Computed values

## Cl/Si(001)-(2×1), band of the Ge-Si stretch of Si bonded to three Cl and Ge (mixed with the skeletal bend at Si bonded to three Cl and Ge; symmetric Si-Cl stretch of Cl bonded to Si; one mode per cell) at the reacting site after the step SiCl2(g) + Cl* → SiCl3* (at a surface Ge atom next to Si), supercell cross-section 2.4 nm²
PBEsol results
remark: the product may have lower forms
band position (harmonic approximation): 312 cm-1

## amorphous SiO2 with 4.1 OH per nm², band of the umbrella of CH3 bonded to Si (mixed with the rock of CH3 bonded to N; 2 modes per cell) at the reacting site before the step O-H* + O-SiMe2(NMe2)* → (O)2SiMe2* + HNMe2 (earlier: SiMe2(NMe2)2 binds at O-H and loses NMe2 as HNMe2), 1.5 nm² cell
PBEsol results
remark: such values missed their lab check in r2SCAN+rVV10; one small patch, and a learned potential made the glass
ω_harm (intensity-weighted mean): 1225 cm-1